## Sn-doped rutile GeO2 (P42/mnm) with 2.08% of the Ge sites substituted (7.5×10²⁰ cm⁻³), periodic array of neutral dopants, at the undoped r2SCAN lattice, no spin-orbit coupling
r2SCAN results
remark: not checked against measurements
free carriers per dopant in the host bands: 0.00

## InAlP2 (P-4m2) with O replacing 3.12% of the P atoms, i.e. 6.8×10²⁰ O atoms per cm³, ordered alloy, periodic array of neutral dopants, at the undoped r2SCAN lattice, no spin-orbit coupling
LAK on r2SCAN geometries results
remark: not checked against measurements; one dopant per cell can't show mixed charge states
free carriers per dopant in the host bands: 0.00

## 2H-MoTe2 (P63/mmc) with a substitutional Sn_Mo density of 5.4×10²⁰ cm⁻³ (4.17% of the Mo sublattice), bulk layered crystal, periodic array of neutral dopants, at the undoped r2SCAN+rVV10 lattice, no spin-orbit coupling
LAK on r2SCAN+rVV10 geometries results
remark: not checked against measurements; one dopant per cell can't show mixed charge states
free carriers per dopant in the host bands: 0.00

## 2H-WS2 (P63/mmc) with a substitutional Te_S density of 7.7×10²⁰ cm⁻³ (2.08% of the S sublattice), bulk layered crystal, periodic array of neutral dopants, at the undoped r2SCAN+rVV10 lattice, no spin-orbit coupling
TASK on r2SCAN+rVV10 geometries results
remark: not checked against measurements
free carriers per dopant in the host bands: 0.00

## 2H-WS2 (P63/mmc) with a substitutional Mn_W density of 7.7×10²⁰ cm⁻³ (4.17% of the W sublattice), bulk layered crystal, periodic array of neutral dopants, at the undoped r2SCAN+rVV10 lattice, site symmetry mm2, no spin-orbit coupling
r2SCAN on r2SCAN+rVV10 geometries results
remark: not checked against measurements; another form is close in energy, and other methods may prefer it; one dopant per cell can't show mixed charge states
free carriers per dopant in the host bands: 0.00

## 2H-MoS2 (P63/mmc) with Sn on 4.17% of the Mo sites (7.7×10²⁰ cm⁻³), bulk layered crystal, periodic array of neutral dopants, at the undoped r2SCAN+rVV10 lattice, site symmetry mm2, no spin-orbit coupling
LAK on r2SCAN+rVV10 geometries results
remark: not checked against measurements; another form is close in energy, and other methods may prefer it; one dopant per cell can't show mixed charge states
free carriers per dopant in the host bands: 0.00

## lead-doped SnO2 (P42/mnm) with [Pb_Sn] = 5.7×10²⁰ cm⁻³ (2.08% of that sublattice), periodic array of neutral dopants, at the undoped r2SCAN lattice, no spin-orbit coupling
r2SCAN results
remark: not checked against measurements
free carriers per dopant in the host bands: 0.00

## anatase TiO2 (I41/amd) doped with Hf on 3.12% of the Ti sites (9.1×10²⁰ cm⁻³), periodic array of neutral dopants, at the undoped r2SCAN lattice, no spin-orbit coupling
LAK on r2SCAN geometries results
remark: not checked against measurements
free carriers per dopant in the host bands: 0.00